When Co1 Ir1 La1 (space group Imma) is calculated with LDA (VWN), the density of states within about 0.4 eV of the Fermi level is 1.247 states/eV per atom.
We ran r2SCAN on a neutral La vacancy in La2Co2Si (space group R-3m) (35-atom cell) and found that its density of states within about 0.4 eV of the Fermi level is 0.983 states/eV per atom.
We ran HSE06 on W substituting for Ta in Ti3TaIn2C2 (space group P3m1) (1 in 4) and found that its density of states within about 0.4 eV of the Fermi level is 0.237 states/eV per atom.
We ran HSE06 on a W substitutional on Si in Nb5 Si3 (space group P6$_{3}$/mcm) (8.33% W doping) and found that its density of states within about 0.4 eV of the Fermi level is 0.453 states/eV per atom.
We ran r2SCAN+SOC on a Pb substitutional on Si in Nb3 Si2 (space group P4/mbm) (1 of 12 replaced) and found that its density of states within about 0.4 eV of the Fermi level is 0.538 states/eV per atom.
We ran LDA on YNbSe4 (space group C2/c) and found that its density of states within about 0.4 eV of the Fermi level is 0.140 states/eV per atom.
When In substituting for Ta in C15 TaV2 (space group Fd-3m) (1 in 8) is calculated with r2SCAN+SOC, the density of states within about 0.4 eV of the Fermi level is 1.019 states/eV per atom.
We ran HISS on TaSnSe4 (space group C2/m) and found that its density of states within about 0.4 eV of the Fermi level is 0.266 states/eV per atom.
We ran PBEsol on a Ga substitutional on Zn (site 2 of 2) in Pt4 Ta1 Zn3 (space group P4/mmm) (8.33% Ga doping) and found that its density of states within about 0.4 eV of the Fermi level is 0.333 states/eV per atom.
When Bi1 La1 Pd6 (space group P4/mmm) is calculated with HLE17, the density of states within about 0.4 eV of the Fermi level is 0.411 states/eV per atom.
We ran r2SCAN on a Zr substitutional on Ta in C2 N2 Ta1 Ti3 (space group R$\bar{3}$m) (1 of 4 replaced) and found that its density of states within about 0.4 eV of the Fermi level is 0.355 states/eV per atom.
When a Zr substitutional on Hf in Ge1 Hf3 Si2 Ti3 (space group P31m) (1 of 9 replaced) is calculated with optB88-vdW, the density of states within about 0.4 eV of the Fermi level is 0.729 states/eV per atom.
When Cr2 Fe1 Ru1 V12 (space group I4/mmm) is calculated with SCAN, the density of states within about 0.4 eV of the Fermi level is 1.073 states/eV per atom.
When a neutral Rh-on-Nb antisite in Nb1 Pt1 Rh2 (space group P4/mmm) (periodic cell with 32 atoms) is calculated with PBEsol, the density of states within about 0.4 eV of the Fermi level is 0.818 states/eV per atom.
We ran PBEsol on a C substitutional on B in B2 Ru1 (space group Pmmn) (1 of 16 replaced) and found that its density of states within about 0.4 eV of the Fermi level is 0.288 states/eV per atom.
We ran r2SCAN+SOC on Li1 Ni2 Si1 (space group Fm$\bar{3}$m) and found that its density of states within about 0.4 eV of the Fermi level is 0.538 states/eV per atom.